Relaxed structures from a DFT study of the gas-phase protolysis ScBr3 + CH3CH(CH3)OH → Sc(CH3CH(CH3)O)Br2 + HBr

They can include metastable forms and fragments. Learned potentials proposed many of the starting structures.

A free molecule (2 Br, 3 C, 7 H, 1 O and 1 Sc atoms, singlet), relaxed in ωB97X-D3(BJ):
14
pbc="F F F"
Sc -0.986 0.698 2.362
Br -3.153 -0.13 3.159
Br 0.246 2.55 3.396
C -0.748 -0.635 -1.392
H -1.61 -1.236 -1.065
H -0.338 -1.085 -2.31
H -1.1 0.381 -1.633
C 0.313 -0.582 -0.301
H 0.649 -1.61 -0.074
C 1.52 0.266 -0.685
H 2.252 0.295 0.137
H 1.206 1.299 -0.905
H 2.014 -0.146 -1.578
O -0.264 -0.065 0.888

The reactants' complex (3 Br, 3 C, 8 H, 1 O and 1 Sc atoms, singlet), relaxed in ωB97X-D3(BJ):
16
pbc="F F F"
Sc -1.618 -0.145 1.705
Br -3.643 -0.913 0.585
Br -0.12 -1.903 2.506
Br -1.806 1.814 3.16
C 1.824 0.308 -0.301
H 1.87 -0.433 0.512
H 2.477 -0.027 -1.121
H 2.216 1.268 0.07
C 0.4 0.45 -0.807
H 0.337 1.221 -1.592
C -0.214 -0.844 -1.302
H -1.261 -0.696 -1.606
H -0.171 -1.622 -0.523
H 0.353 -1.209 -2.171
O -0.458 0.928 0.286
H -0.186 1.803 0.6
